formula & space group & system & method & result & experiment \\
\hline
tetragonal RhNi$_6$Au intermetallic & No. 123 & - & DFT-PBEsol & cell length a 3.597 Å; c 7.223 Å; ρ 11.58 g/cm^3; mean nearest-neighbour distance 2.515 Å & - \\
P & Pm-3m & at 5 GPa & r²SCAN+D3(BJ) & cell length a 2.387 Å; ρ 3.782 g/cm^3; mean nearest-neighbour distance 2.387 Å; shortest bond length from P to its first coordination sphere 2.387 Å; longest P–neighbour distance in the first coordination sphere 2.387 Å; change in cell volume -3.624 % & P (cubic P4, I-43m) at ambient pressure: density = 1820 kg/m³ (298 K) \\